According to ωB97M-V/SMD//B3LYP-D4, the first transition state in the aqueous cleavage of the Si-N bond of Si(NH2)2F-NHSiH3 (a cluster model of silicon nitride) by F⁻ (no further explicit waters, etchant at 1 mol/L, associative path; at this point: Si-F forms) has a Wiberg bond index (WBI) for the Si-N bond to the departing group of 0.76, an intrinsic atomic orbital (IAO) charge on the Si center of 1.83 e, a leaving-nitrogen IAO charge of -1.21 e and a Wiberg index of the developing Si···F bond of 0.11.
According to ωB97M-V/SMD//B3LYP-D4, the first transition state in the aqueous cleavage of the Si-N bond of Si(OSiH3)2(OH)-NHSiH3 (a cluster model of silicon oxynitride) by HF with H3O⁺ (3 further explicit waters, etchant at 1 mol/L, its parts already together, associative path; at this point: Si-F forms and H transfer) has a Wiberg bond index (WBI) for the Si-N bond to the departing group of 0.52, an intrinsic atomic orbital (IAO) charge on the Si center of 1.90 e, a leaving-nitrogen IAO charge of -0.94 e and a Wiberg index of the developing Si···F bond of 0.13.
At the ωB97M-V/SMD//B3LYP-D4 level, the intermediate that forms as HF cleaves the Si–N bond of an aqueous Si(OH)₃-NHCH₃ cluster representing SiCN (3 further explicit waters, etchant at 1 mol/L, associative path; at this point: adduct) shows a Wiberg bond index (WBI) for the Si-N bond to the departing group of 0.43, an intrinsic atomic orbital (IAO) charge on the Si center of 1.91 e, a leaving-nitrogen IAO charge of -0.62 e and a Wiberg bond order of the new Si–F bond of 0.51.
According to ωB97M-V/SMD//B3LYP-D4, the fifth intermediate in the aqueous cleavage of the Si-N bond of Si(NH2)2F-NHSiH3 (a cluster model of silicon nitride) by water (helped by H3PO4) (3 further explicit waters, etchant at 1 mol/L, associative path; at this point: adduct) has a Wiberg bond index (WBI) for the Si-N bond to the departing group of 0.82, an intrinsic atomic orbital (IAO) charge on the Si center of 1.84 e, a leaving-nitrogen IAO charge of -1.18 e and a Wiberg bond order of the new Si–O bond of 0.75.
At the ωB97M-V/SMD//B3LYP-D4 level, the second transition state in the aqueous cleavage of the Si-N bond of Si(OSiH3)2(NH2)-NHSiH3 (a cluster model of silicon oxynitride) by HF2⁻ (3 further explicit waters, etchant at 1 mol/L, associative path; at this point: Si-F forms) shows a Wiberg bond index (WBI) for the Si-N bond to the departing group of 0.70, an intrinsic atomic orbital (IAO) charge on the Si center of 1.84 e, a leaving-nitrogen IAO charge of -1.20 e and a Wiberg index of the developing Si···F bond of 0.13.
According to ωB97M-V/SMD//B3LYP-D4, the transition state in the aqueous cleavage of the Si-N bond of Si(CH3)3-NHSiH3 (a cluster model of SiCN) by water (3 further explicit waters, in pure water, direct path with no adduct; at this point: Si-O forms, Si-N breaks and H transfer) has a Wiberg bond index (WBI) for the Si-N bond to the departing group of 0.50, an intrinsic atomic orbital (IAO) charge on the Si center of 1.46 e, a leaving-nitrogen IAO charge of -0.93 e and a Wiberg index of the developing Si···O bond of 0.15.
At the ωB97M-V/SMD//B3LYP-D4 level, the first intermediate in the aqueous cleavage of the Si-N bond of Si(NH2)2F-NHSiH3 (a cluster model of silicon nitride) by water (2 further explicit waters, in pure water, associative path; at this point: adduct) shows a Wiberg bond index (WBI) for the Si-N bond to the departing group of 0.74, an intrinsic atomic orbital (IAO) charge on the Si center of 1.80 e, a leaving-nitrogen IAO charge of -1.19 e and a Wiberg bond order of the new Si–O bond of 0.30.
According to ωB97M-V/SMD//B3LYP-D4, the second transition state in the aqueous cleavage of the Si-N bond of Si(OSi(OH)3)(OH)2-NHSiH3 (a cluster model of nitride with silica on it) by HF (3 further explicit waters, etchant at 1 mol/L, associative path; at this point: Si-N breaks) has a Wiberg bond index (WBI) for the Si-N bond to the departing group of 0.19, an intrinsic atomic orbital (IAO) charge on the Si center of 1.95 e and a leaving-nitrogen IAO charge of -0.97 e.
At the ωB97M-V/SMD//B3LYP-D4 level, the third transition state in the aqueous cleavage of the Si-N bond of Si(NH2)2(OH)-NHSiH3 (a cluster model of silicon nitride) by HF2⁻ with NH4⁺ (3 further explicit waters, etchant at 1 mol/L, its parts already together, associative path; at this point: Si-F forms) shows a Wiberg bond index (WBI) for the Si-N bond to the departing group of 0.77, an intrinsic atomic orbital (IAO) charge on the Si center of 1.83 e, a leaving-nitrogen IAO charge of -1.16 e and a Wiberg index of the developing Si···F bond of 0.12.
At the ωB97M-V/SMD//B3LYP-D4 level, the fourth transition state in the aqueous cleavage of the Si-N bond of Si(NHSiH3)2F-NHSiH3 (a cluster model of silicon nitride) by water (helped by NH4⁺) (3 further explicit waters, etchant at 1 mol/L, associative path; at this point: Si-N breaks) shows a Wiberg bond index (WBI) for the Si-N bond to the departing group of 0.16, an intrinsic atomic orbital (IAO) charge on the Si center of 1.84 e and a leaving-nitrogen IAO charge of -0.99 e.
At the ωB97M-V/SMD//B3LYP-D4 level, the first transition state in the aqueous cleavage of the Si-N bond of SiF3-NHSiH3 (a cluster model of silicon nitride) by HF with H3PO4 (3 further explicit waters, etchant at 1 mol/L, its parts already together, associative path; at this point: Si-F forms and H transfer) shows a Wiberg bond index (WBI) for the Si-N bond to the departing group of 0.86, an intrinsic atomic orbital (IAO) charge on the Si center of 2.05 e, a leaving-nitrogen IAO charge of -1.20 e and a Wiberg index of the developing Si···F bond of 0.08.
At the ωB97M-V/SMD//B3LYP-D4 level, the second transition state in the aqueous cleavage of the Si-N bond of Si(NH2)2-NH in the ring Si(NH2)2NH(SiH2NH) (a cluster model of silicon nitride) by HF2⁻ (3 further explicit waters, etchant at 1 mol/L, associative path; at this point: Si-N breaks) shows a Wiberg bond index (WBI) for the Si-N bond to the departing group of 0.21, an intrinsic atomic orbital (IAO) charge on the Si center of 1.80 e and a leaving-nitrogen IAO charge of -1.00 e.
At the ωB97M-V/SMD//B3LYP-D4 level, the first TS of Si-N cleavage (SiCN cluster model Si(OH)₃-N(CH₃)₂, etching species F⁻, aqueous) (3 further explicit waters, etchant at 1 mol/L, associative path; at this point: Si-F forms) shows a Wiberg bond index (WBI) for the Si-N bond to the departing group of 0.44, an intrinsic atomic orbital (IAO) charge on the Si center of 1.82 e, a leaving-nitrogen IAO charge of -0.48 e and a Wiberg index of the developing Si···F bond of 0.20.
At the ωB97M-V/SMD//B3LYP-D4 level, the fourth transition state in the aqueous cleavage of the Si-N bond of Si(NH2)2-NH in the ring Si(NH2)2NH(SiH2NH)2 (a cluster model of silicon nitride) by water (helped by H3PO4) (3 further explicit waters, etchant at 1 mol/L, associative path; at this point: H transfer) shows a Wiberg bond index (WBI) for the Si-N bond to the departing group of 0.46, an intrinsic atomic orbital (IAO) charge on the Si center of 1.75 e and a leaving-nitrogen IAO charge of -0.95 e.
According to ωB97M-V/SMD//B3LYP-D4, the third intermediate in the aqueous cleavage of the Si-N bond of Si(NHSiH3)(NH2)2-NHSiH3 (a cluster model of silicon nitride) by HF (3 further explicit waters, etchant at 1 mol/L, associative path; at this point: adduct) has a Wiberg bond index (WBI) for the Si-N bond to the departing group of 0.38, an intrinsic atomic orbital (IAO) charge on the Si center of 1.76 e, a leaving-nitrogen IAO charge of -0.95 e and a Wiberg bond order of the new Si–F bond of 0.47.
According to ωB97M-V/SMD//B3LYP-D4, the transition state of the second step of aqueous silicon–nitrogen bond cleavage by HF in the silicon nitride model compound SiF₃–N(SiH₃)₂ (3 further explicit waters, etchant at 1 mol/L, associative path; at this point: H transfer) has a Wiberg bond index (WBI) for the Si-N bond to the departing group of 0.60, an intrinsic atomic orbital (IAO) charge on the Si center of 2.02 e and a leaving-nitrogen IAO charge of -1.21 e.
At the ωB97M-V/SMD//B3LYP-D4 level, the second transition state in the aqueous cleavage of the Si-N bond of Si(NH2)3-NHSi(NH2)3 (a cluster model of silicon nitride) by HF2⁻ (3 further explicit waters, etchant at 1 mol/L, associative path; at this point: H transfer) shows a Wiberg bond index (WBI) for the Si-N bond to the departing group of 0.57, an intrinsic atomic orbital (IAO) charge on the Si center of 1.77 e and a leaving-nitrogen IAO charge of -1.05 e.
At the ωB97M-V/SMD//B3LYP-D4 level, the second transition state in the aqueous cleavage of the Si-N bond of Si(NH2)-NH at a corner of the cage Si4(NH)6, whose other corners bear H (a cluster model of silicon nitride) by F⁻ (3 further explicit waters, etchant at 1 mol/L, associative path; at this point: H transfer) shows a Wiberg bond index (WBI) for the Si-N bond to the departing group of 0.66, an intrinsic atomic orbital (IAO) charge on the Si center of 1.71 e and a leaving-nitrogen IAO charge of -1.17 e.
At the ωB97M-V/SMD//B3LYP-D4 level, the second reaction intermediate for cleavage of the Si–N bond in Si(NHSiH₃)(NH₂)₂-NHSiH₃ (silicon nitride cluster model) by OH⁻ in aqueous solution (3 further explicit waters, etchant at 1 mol/L, associative path; at this point: adduct) shows a Wiberg bond index (WBI) for the Si-N bond to the departing group of 0.33, an intrinsic atomic orbital (IAO) charge on the Si center of 1.72 e, a leaving-nitrogen IAO charge of -0.96 e and a Wiberg bond order of the new Si–O bond of 0.59.
According to ωB97M-V/SMD//B3LYP-D4, the second transition state in the aqueous cleavage of the Si-N bond of Si(OSi(OH)3)(OH)2-NHSiH3 (a cluster model of nitride with silica on it) by HF with H3O⁺ (3 further explicit waters, etchant at 1 mol/L, its parts already together, associative path; at this point: Si-N breaks) has a Wiberg bond index (WBI) for the Si-N bond to the departing group of 0.19, an intrinsic atomic orbital (IAO) charge on the Si center of 1.95 e and a leaving-nitrogen IAO charge of -0.98 e.
At the ωB97M-V/SMD//B3LYP-D4 level, the second transition state in the aqueous cleavage of the Si-N bond of Si(NHSiH3)3-NH2 (a cluster model of silicon nitride) by water (helped by ethylenediamine) (3 further explicit waters, etchant at 1 mol/L, associative path; at this point: H transfer) shows a Wiberg bond index (WBI) for the Si-N bond to the departing group of 0.51, an intrinsic atomic orbital (IAO) charge on the Si center of 1.69 e and a leaving-nitrogen IAO charge of -0.88 e.
At the ωB97M-V/SMD//B3LYP-D4 level, the second transition state in the aqueous cleavage of the Si-N bond of Si(OH)3-NH2 (a cluster model of silicon nitride) by acid hydrolysis with H3O⁺ (2 further explicit waters, etchant at 1 mol/L, associative path; at this point: Si-N breaks and 4 H transfers) shows a Wiberg bond index (WBI) for the Si-N bond to the departing group of 0.14, an intrinsic atomic orbital (IAO) charge on the Si center of 1.94 e and a leaving-nitrogen IAO charge of -0.84 e.
At the ωB97M-V/SMD//B3LYP-D4 level, the third transition state for H₃PO₄-assisted hydrolysis of the Si–N bond in the silicon nitride cluster model Si(NH₂)(OH)₂-N(SiH₃)₂ in aqueous solution (3 further explicit waters, etchant at 1 mol/L, associative path; at this point: H transfer) shows a Wiberg bond index (WBI) for the Si-N bond to the departing group of 0.54, an intrinsic atomic orbital (IAO) charge on the Si center of 1.81 e and a leaving-nitrogen IAO charge of -1.24 e.
According to ωB97M-V/SMD//B3LYP-D4, the third transition state in the aqueous cleavage of the Si-N bond of SiF3-NH2 (a cluster model of silicon nitride) by acid hydrolysis with H3O⁺ (3 further explicit waters, etchant at 1 mol/L, associative path; at this point: H transfer) (remark: a structure keeps a stray imaginary mode) has a Wiberg bond index (WBI) for the Si-N bond to the departing group of 0.48, an intrinsic atomic orbital (IAO) charge on the Si center of 2.04 e and a leaving-nitrogen IAO charge of -0.77 e.